DFT results

Calculations on Cs2MnSnCl6 in Fm-3m with HSE06 yield a calculated E_g (direct) of 3.48 eV and a calculated band gap including spin-orbit coupling of 3.34 eV.
Calculations on La2Pt3InSi4 in P-4m2 with r²SCAN (remark: metallic, and in good metals electrons carry most of the heat) yield a B/G of 2.28, a compressional wave velocity of 4.73 km s⁻¹, a shear-wave speed c_s of 2.49 km s⁻¹, a v_m of 2.78 km s⁻¹, a characteristic Debye temperature Θ of 310 K and a minimum phonon thermal conductivity of 0.76 W/m-K.
With r2SCAN+U, we obtain for Co3Mn5O16 in Cm an effective mass of electrons of 7.30 mₑ.
With r²SCAN, we obtain for cubic HfNiRhSc in F-43m a λ_dip (reflectance) of 460 nm and a reflectance at the dip of 32 %.
With r²SCAN, we obtain for tetragonal Ag2Gd in I4/mmm a magnetization M of 0.00 Bohr magnetons per atom.
With r²SCAN, we obtain for tetragonal Au3InY4 in P4/mmm an Y 4d PDOS per atom integrated over occupied states of 2.1, an E_F-referenced center of mass of the occupied Y 4d partial DOS of -2.53 eV, an Au 5d PDOS per atom integrated over occupied states of 9.6, an E_F-referenced center of mass of the occupied Au 5d partial DOS of -4.98 eV, an In 5s PDOS per atom integrated over occupied states of 1.2 and an E_F-referenced center of mass of the occupied In 5s partial DOS of -5.93 eV.
With r2SCAN+U, we obtain for monoclinic Ag3NiO8P2 in C2/m (remark: elastically unstable) a crystallographic density D_x of 5.81 g/cm^3.
With r²SCAN, we obtain for tetragonal Au3GeMg4 in P4/mmm an absorptive part of the interband relative permittivity at 3 eV of 3.2 and an absorptive part of the interband relative permittivity at 5 eV of 3.1.